Computed values

According to r2SCAN+rVV10, K2NaAlAs2 (space group Ibam) has an E_form of -0.73 eV/atom.

According to HSE06, CdAlBiTe (space group R3m) has an E_form of -0.31 eV/atom.

At the r2SCAN level, Sc2PdGe (space group P21/m) shows a theoretical density of 5.81 g cm⁻³, a decomposition energy ΔE_d (compound minus competing phases) of 13 meV/atom and a D(E_F) of 0.17 per eV per atom.

According to r2SCAN, Y4IrAg (space group F-43m) has a volume of 25.7 Å^3/atom.

At the HSE06 level, OsP4 (space group P21/c) shows a calculated E_g of 1.50 eV. Experiment gives OsP4 (r, CdP4 type, P21/c) a band gap of 0.4 eV (powder, 300 to 500 K, thermal gap, twice the resistivity activation energy, resistivity vs temperature).

At the r2SCAN level, Y2Mo4O15 (space group P21/c) shows a bulk modulus B_0 of 47 GPa.

According to r2SCAN, the (101) surface plane of ZrTi2Sb (space group Cmcm) has a workfunction of 3.61 eV.

At the r2SCAN level, SmPtGe2 (space group Immm) shows a middle principal plasma frequency normalised by the highest of 0.86, a fraction of incident solar radiation absorbed by a flat surface of 49 %, a visible light transmittance of a film 10 nm thick of 25 %, a localised surface plasmon Q factor (−ε_1/ε_2) for 633 nm light of 0.00, a reflectance R at λ = 633 nm of 49 % and a polarization contrast in reflectance at 633 nm of 12 points.

At the r2SCAN level, Ca5GeSi2 (space group I4/mcm) shows a visible light transmittance of a film 200 nm thick of 0.00 %, a localised surface plasmon Q factor (−ε_1/ε_2) for 555 nm light of 0.00, a reflectance R at λ = 555 nm of 48 % and a polarization contrast in reflectance at 555 nm of 4 points.

According to r2SCAN, HfPdCu (space group I4mm) has a shear elastic modulus of 63 GPa and an elastic modulus of 169 GPa.

At the HSE06 level, Cu2InAlS4 (space group I-42m) shows a calculated E_g of 1.76 eV.

According to r2SCAN, YPdGa (space group Pnma) has an imaginary part of the interband dielectric function averaged over 800–2500 nm of 40.9, a ⟨σ_abs⟩/V over the 700–1350 nm band for a small sphere in H₂O of 5.6 μm² per μm³ and a ⟨σ_abs⟩/V over the 400–700 nm band for a small sphere in H₂O of 24.2 μm² per μm³.